CaCdAsH (#123) (2/2 superlattice) was studied in PBEsol, where its formation energy from the elements equals -0.32 eV atom⁻¹. A two-dimensional crystal of SnSb2Te4 (two monolayers stacked with a 180° twist, tellurium above deeper-lying tellurium) was studied in rVV10, where its unit-cell edge length a equals 4.410 Å, its average nearest-neighbor distance ⟨dNN⟩ equals 3.115 Å, its vertical height h between the lowest and highest atoms equals 25.51 Å and its center-to-center interlayer distance equals 14.23 Å. HfTaNb2C4 (#187) (2/2 superlattice) was studied in PBEsol, where its DOS within ~0.4 eV of EF equals 0.341 states/eV per atom. Ni3SeS (#146) (1/1 superlattice) was studied in PET-OMat-S (machine-learned potential), where its Debye temperature (elastic) equals 362.9 K.